1. iron carbide (space group No. 62), substitutional boron impurity at the carbon site (B$_{\mathrm{C}}$), 25% B doping: GGA-PBE N(E) within ~0.4 eV of E$_F$ 0.929 states/eV per atom, spin polarisation in the vicinity of the Fermi level -8.39 %, total spin magnetic moment of the cell 20.94 Bohr magnetons, highest spin moment of any atom 2.009 Bohr magnetons
2. C1 Hf3 N3 Zr1 (space group No. 160): PET-OMAD-S (machine-learned potential) lowest optical-branch frequency at the BZ center (negative for an imaginary mode) 91.81 cm^-1
3. Ag2CuSn (space group Pmn21), (100) surface, 9.2 Å film: GGA-PBEsol workfunction 4.53 eV
4. yttrium nickel borocarbide (space group No. 139), neutral boron vacancy (V$_{\mathrm{B}}$), pure-element reservoirs, 30-atom supercell: SevenNet-0 (machine-learned potential) ΔE$_f$ 2.33 eV
5. NaSb (space group P21/c), (001) surface, 5.6 Å film: HSE06@PBE calculated minimum direct band gap 1.666 eV [expt.: bulk NaSb (P21/c): band gap 0.82 eV]
6. Ge7 Si1 (space group No. 215): DFT-LDA average volume per atom 22.3 Å³/atom
7. Co3 Ni3 Pt2 (space group No. 12): optB86b-vdW N(E) within ~0.4 eV of E$_F$ 1.287 states/eV per atom, spin polarisation in the vicinity of the Fermi level -63.60 %, highest spin moment of any atom 1.686 Bohr magnetons
8. ScNbSi4 (space group F222): PET-OMat-S (machine-learned potential) lowest optical-branch frequency at the BZ center (negative for an imaginary mode) 174.2 cm^-1
9. GeSi3O8 (space group P-4): GGA-PBEsol cell parameter a 4.954 Å, unit-cell edge length c 7.425 Å, mass per unit volume 2.596 g/cm3, average nearest-neighbour interatomic distance 1.636 Å, average bond length from Ge to its 4 closest atoms 1.739 Å
10. Al1 N3 Sc2 (space group No. 71), (001) face, 13.9 Å thick film: GGA-PBE surface energy per unit area 2.58 J/m^2
11. InAlPSb (space group R3m): r2SCAN meta-GGA average volume per atom 27.5 Å³/atom
12. rutile magnesium fluoride (space group No. 136), (001) face, 4.5 Å thick film: PW91 valence band maximum below the vacuum level 7.57 eV
13. Mo1 N2 Ru1 (space group No. 194), neutral nitrogen vacancy (V$_{\mathrm{N}}$), 32-atom supercell: r2SCAN meta-GGA N(E) within ~0.4 eV of E$_F$ 0.659 states/eV per atom
14. Mo1 Se3 Ta1 Te1 (space group No. 156), substitutional phosphorus impurity at the selenium site (P$_{\mathrm{Se}}$) (site 1 of 3), 1 out of 12: DFT-LDA N(E) within ~0.4 eV of E$_F$ 0.451 states/eV per atom
15. HgZn4S5 (space group R3m), (11-20) surface, 7.7 Å film: PBEsol+D3(BJ) valence band maximum below the vacuum level 6.02 eV
16. Se1 Sn2 Te1 (space group No. 166), neutral tin vacancy (V$_{\mathrm{Sn}}$), pure-element reservoirs, 28-atom supercell: PET-OMat-S (machine-learned potential) ΔE$_f$ 0.48 eV
17. Y3ScIn4Al4N12 (space group P3m1): SevenNet-0+D3(BJ) (machine-learned potential) G$_H$ 73.21 GPa, E$_{Hill}$ 193.1 GPa, elastic constant C$_{11}$ 267.5 GPa, elastic constant C$_{12}$ 143.0 GPa, elastic constant C$_{13}$ 113.6 GPa, elastic constant C$_{33}$ 327.1 GPa
18. LiLa2TaO6 (space group P21/c), (010) surface, 8.6 Å film: HSE06@PBE EA 1.55 eV
19. C6 Ta5 V1 (space group No. 164), substitutional tungsten impurity at the tantalum site (W$_{\mathrm{Ta}}$) (site 3 of 3), 6.67% W doping: GGA-PBE cell parameter a 3.135 Å, unit-cell edge length c 15.24 Å, mean distance between the dopant and its 6 nearest neighbours 2.219 Å, relative change in mean atomic volume -0.387 %
20. As1 Cu2 (space group No. 129), (100) face, 7.5 Å thick film: GGA-PBEsol workfunction 4.90 eV
21. Al2 B3 Ga1 N6 (space group No. 8), neutral boron vacancy (V$_{\mathrm{B}}$) (site 2 of 3), 36-atom supercell: PBE+D3(BJ) (remark: doubtful: the moment doesn't fit the electron count, so bands are partly filled on this k-mesh) calculated widest band gap in the vicinity of the Fermi level 0.949 eV, calculated E$_{gap}$ (HOMO-LUMO) 0.000 eV
22. As2 Ga3 In1 N2 (space group No. 6): PET-OMat-S (machine-learned potential) K$_0$ 84 GPa
23. strontium titanate (space group No. 127), substitutional fluorine impurity at the oxygen site (F$_{\mathrm{O}}$) (site 2 of 2), 1 out of 18: SevenNet-l3i5 (machine-learned potential) substitutional energy -0.64 eV
24. CsCl-type CoFe, (110) face, 6.0 Å thick film: GGA-PBEsol average nearest-neighbour interatomic distance 2.390 Å, geometric slab thickness excluding atomic radii 3.983 Å, shortest nearest-neighbor distance 2.350 Å